Within PBEsol, neutral antisite Au on the Cu sublattice (Au_Cu) in CaAu₁₀Cu₂ intermetallic (P-1, #2) (supercell size: 26 atoms, reference: pure elements) is found to have a defect formation energy of 0.25 eV.

Within r2SCAN, neutral antisite Ir on the Sc sublattice (Ir_Sc) in Sc₃Ir₂Ga₃ intermetallic (P31m, #157) (supercell size: 24 atoms, reference: pure elements) is found to have a defect formation energy of 1.31 eV.